DFT results

At the r²SCAN+SOC level, AuZn4Ga (space group P4/mmm, tetragonal) shows a V/N of 15 Å³ per atom. According to BLYP, barium thiosilicate (Ba2SiS4) (space group Ama2, orthorhombic) has a calculated largest spacing between adjacent energy levels near the Fermi level of 3.137 eV and a calculated ε(lowest unoccupied) − ε(highest occupied) of 3.137 eV. At the DFT-HSE06 level, W substituting for Zn in wurtzite ZnSe (space group P63mc) (1 in 18) shows a calculated ε(lowest unoccupied) − ε(highest occupied) of 0.000 eV, a net spin magnetisation per cell of 4 Bohr magnetons and a maximum local spin moment of 2.616 Bohr magnetons. According to DFT (LDA), the (100) surface of MgNiSn2 (space group Cmmm) (4.6 Å film) (remark: doubtful: it includes the strain energy of another functional's geometry) has an E_surf of 0.9 J m⁻². According to HISS, La4PdPS2 (space group P2/m, monoclinic) has a Debye temperature ΘD from the average sound velocity of 279.4 K. According to BEEF-vdW, the (001) face of WRh2 (space group I4_1/amd, tetragonal) (film thickness 11.5 Å) has an electronic DOS in a window of about ±0.2 eV centered on the Fermi energy of 0.904 states/eV per atom. At the DFT-PBEsol level, Pb substituting for Ga in La5Ru2Ga (space group Fmmm) (1 in 4) shows a substitution energy of -0.3 eV. According to HSE06+D3, a free-standing 2D crystal of Zr2TiSe6 (space group P-31m, trigonal) (1L nanosheet) has an EA of 5.1 eV.